Computed values

crystal & method & remark & result \\
\hline
cubic ZrO2 (111) covered by rhombohedral RbLaO2 (0001) & r²SCAN+rVV10 & - & work of separation W_sep 0.275 J/m2; shortest nearest-neighbor distance across the interface 3.30 Å; interface dipole barrier -1.65 eV \\
I41/amd Sn(110) on Pm-3m HoRh(111) & r²SCAN+rVV10 & - & work of separation W_sep 3.11 J/m2; shortest nearest-neighbor distance across the interface 2.62 Å; Φ(film) − Φ(substrate) 0.542 eV \\
P6222 NbSi2(0001) on R-3m GeSb2Te4(0001) & r²SCAN+rVV10 & this method failed a lab check: work of separation & work of separation W_sep 1.14 J/m2 \\
cubic CdTe (111)B covered by hexagonal MoS2 (0001) & r²SCAN+rVV10 & - & work of separation W_sep 0.343 J/m2; shortest nearest-neighbor distance across the interface 2.98 Å; interface dipole barrier -0.235 eV \\
cubic GaSb (110) covered by orthorhombic Zn2SnO4 (010) [spinel (110)] & r²SCAN+rVV10 & - & work of separation W_sep 1.56 J/m2; shortest nearest-neighbor distance across the interface 1.86 Å; interface dipole barrier -0.399 eV \\
paraelectric BaAl2O4 (0001) covered by rhombohedral CdCN2 (01-12) & r²SCAN+rVV10 & - & work of separation W_sep 1.17 J/m2; shortest nearest-neighbor distance across the interface 1.89 Å; interface dipole barrier 0.302 eV \\
Fm-3m KCl(100) on R-3m GeSb2Te4(0001) & r²SCAN+rVV10 & - & work of separation W_sep 0.191 J/m2; shortest nearest-neighbor distance across the interface 3.63 Å; interface dipole barrier -0.305 eV \\
cubic TiNiSn (110) covered by cubic TiPtGe (110) & r²SCAN+rVV10 & - & work of separation W_sep 4.64 J/m2; shortest nearest-neighbor distance across the interface 2.41 Å; interface dipole barrier 0.0935 eV \\
α-Ti3AlC2 (0001) covered by fcc Rh (111) & r²SCAN+rVV10 & - & work of separation W_sep 5.90 J/m2; shortest nearest-neighbor distance across the interface 2.40 Å; Φ(film) − Φ(substrate) 0.434 eV \\
tetragonal Rb2HgO2 (001) covered by cubic YP (100) & r²SCAN+rVV10 & this method failed a lab check: work of separation & work of separation W_sep 0.644 J/m2 \\
orthorhombic K2S3 (110) covered by trigonal Ge2As2Te5 (0001) & r²SCAN+rVV10 & - & work of separation W_sep 0.240 J/m2; shortest nearest-neighbor distance across the interface 3.28 Å; interface dipole barrier 0.740 eV \\
orthorhombic antiperovskite Sr3SiO (100) covered by tetragonal Ti5Te4 (100) & r²SCAN+rVV10 & this method failed a lab check: work of separation & work of separation W_sep 0.565 J/m2 \\